Calculated properties

the potassium copper cadmium fluoride K₂CuCdF₆ (No. 65) was studied in r2SCAN+U, where its mean atomic volume equals 14.9 Å³/atom.
FeGe₄P₄ (No. 1) was studied in DFT-r2SCAN, where its effective hole mass 18° away from the [11̄1] direction equals 1.2 m0, its effective hole mass 12° away from the [111] direction equals 2.7 m0 and its effective hole mass 11° away from the [101̄] direction equals 3.3 m0.
Within DFT-r2SCAN, the iron boride Fe₇B₃ (No. 186) is found to have a formation energy of -0.15 eV/atom.
K2Pd(SeO4)2 (P-1) was studied in DFT-r2SCAN, where its conduction-band density-of-states effective mass equals 8.8 m0, its effective density of states in the conduction band at 300 K equals 6.5e+20 per cm³, its energy separation between the two lowest conduction bands equals 1.89 eV, its effective mass of holes equals 14 m0, its hole DOS mass mdh equals 19 m0 and its valence band effective density of states Nv at 300 K equals 2.1e+21 per cm³.
Within DFT-HSE06, BaLaMnNbO₆ (No. 1) is found to have a magnitude of the largest Mn magnetic moment within atomic spheres of 4.21 μ_B.
Within DFT-r2SCAN, Ni8Bi8SI (P4) is found to have a formation energy of -0.13 eV/atom.
Sc₂SiSe (No. 123) was studied in DFT-r2SCAN, where its ħω_p (intraband, unscreened) equals 2.97 eV, its lowest unscreened intraband plasma energy over electric-field directions equals 2.88 eV, its lowest plasmon energy ħω_pl equals 17.41 eV, its percentage of solar radiation absorbed by an opaque slab equals 55 %, its daylight transmission at 10 nm thickness equals 35 % and its energy width ΔE of the hyperbolic window equals 0.00 eV.
Within DFT-r2SCAN, intermetallic MoIr₃ (No. 59) is found to have a real part of the relative permittivity at 633 nm of 9.1 and a dielectric loss factor ε″ at 633 nm wavelength of 42.
Within DFT-r2SCAN, TiNbCP (No. 187) is found to have a reflectance trough wavelength of 410 nm and a reflectance at the dip minimum of 46 %.
intermetallic CaLa₃Ru (No. 221) was studied in DFT-r2SCAN, where its reflectance trough wavelength equals 460 nm and its reflectance at the dip minimum equals 47 %.
Within DFT-r2SCAN, the magnesium rhodium germanide Mg₃Rh₃Ge (No. 166) is found to have a mean Bader charge on magnesium atoms of 1.57 e, a mean Bader charge on rhodium atoms of -1.54 e and a mean Bader charge on germanium atoms of -0.09 e.
Sn5Te4S (I4/mmm) was studied in r2SCAN+rVV10, where its n(Sn 5s) per atom summed over filled states equals 1.9, its EF-referenced center of mass of the occupied Sn 5s partial DOS equals -6.56 eV, its n(Sn 5p) per atom summed over filled states equals 1.9, its n(Te 5s) per atom summed over filled states equals 1.8, its EF-referenced center of mass of the occupied Te 5s partial DOS equals -11.74 eV and its n(Te 5p) per atom summed over filled states equals 4.3.
intermetallic Pd₅Au₆ (No. 65) was studied in DFT-r2SCAN, where its plasma energy equals 4.74 eV, its √⟨v_F²⟩ equals 5.13 ×10⁵ m/s, its product of electrical resistivity ρ and carrier mean free path λ equals 13.3 ×10⁻¹⁶ Ω m², its min. plasma freq. equals 4.48 eV, its largest intraband plasma frequency equals 4.94 eV and its resistivity scaling figure of merit ρλ for the best axis equals 12.8 ×10⁻¹⁶ Ω m².
Ag₂SiSe₃ (No. 9) was studied in r2SCAN+rVV10, where its conduction-band density-of-states effective mass equals 0.23 m0, its effective density of states in the conduction band at 300 K equals 2.7e+18 per cm³, its energy separation between the two lowest conduction bands equals 1.18 eV, its effective mass of holes equals 1.9 m0, its hole DOS mass mdh equals 3.6 m0 and its valence band effective density of states Nv at 300 K equals 1.7e+20 per cm³.
C₁₈H₂₀O (No. 2) was studied in r2SCAN+rVV10, where its me* at 6° from b equals 8.7 m0 and its electron effective mass at 2° from the a axis equals 17 m0.
Within r2SCAN+U+rVV10, Tl3Cu2PdBr8 (P-3m1) is found to have a ρλ product along the least favorable axis of 704 ×10⁻¹⁶ Ω m² and a spin polarization of the current of 16 %.
MgHfTi (Cmcm) was studied in DFT-r2SCAN, where its absorption cross section per particle volume (C_abs/V) for a small sphere immersed in water, 400 to 700 nm equals 13 μm²/μm³ and its absorption cross section per particle volume (C_abs/V) for a small sphere immersed in water, 700 to 1350 nm equals 3.3 μm²/μm³.
AcI₂Br (No. 63) was studied in r2SCAN+rVV10, where its n(Ac 6d) per atom summed over filled states equals 1.8, its n(Ac 5f) per atom summed over filled states equals 0.5, its barycentre of the filled part of the Ac 5f band referenced to the valence band edge Ev equals -2.14 eV, its n(I 5p) per atom summed over filled states equals 5.2, its barycentre of the filled part of the I 5p band referenced to the valence band edge Ev equals -1.47 eV and its n(Br 4p) per atom summed over filled states equals 5.3.
Within DFT-r2SCAN, LaFe₂SiB (No. 107) is found to have a N(EF) of 0.53 per eV per atom.
Within DFT-r2SCAN, V3Zn2C (P4132) is found to have a n(V 3d) per atom summed over filled states of 4.0, an EF-referenced center of mass of the occupied V 3d partial DOS of -1.71 eV, a n(Zn 3d) per atom summed over filled states of 9.9, an EF-referenced center of mass of the occupied Zn 3d partial DOS of -7.25 eV, a n(C 2p) per atom summed over filled states of 3.4 and an EF-referenced center of mass of the occupied C 2p partial DOS of -3.81 eV.
Within r2SCAN+rVV10, C₉H₂₄CoNP₂S (No. 2) is found to have a shortest H–C bond length of 1.09 Å, a shortest N–C bond length of 1.17 Å, a shortest C–S bond length of 1.64 Å, a shortest C–P bond length of 1.82 Å and a shortest N–Co bond length of 1.92 Å.
Within DFT-r2SCAN, intermetallic La₅CoAu₂ (No. 55) is found to have a mean La Bader volume of 27.0 Å3, a mean Co Bader volume of 25.1 Å3 and a mean Au Bader volume of 36.3 Å3.
Tl₅Te₂At (No. 140) was studied in r2SCAN+rVV10, where its n(Tl 6s) per atom summed over filled states equals 1.8, its barycentre of the filled part of the Tl 6s band referenced to the valence band edge Ev equals -5.25 eV, its n(Tl 6p) per atom summed over filled states equals 1.2, its n(Te 5s) per atom summed over filled states equals 1.7, its barycentre of the filled part of the Te 5s band referenced to the valence band edge Ev equals -10.68 eV and its n(Te 5p) per atom summed over filled states equals 4.3.
K₂LaP₂S₇ (No. 14) was studied in r2SCAN+rVV10, where its elastic stiffness constant C11 equals 32.4 GPa, its elastic stiffness constant C12 equals 15.3 GPa, its elastic stiffness constant C13 equals 23.8 GPa, its elastic stiffness constant C22 equals 40.2 GPa, its elastic stiffness constant C23 equals 14.4 GPa and its elastic stiffness constant C33 equals 43.9 GPa.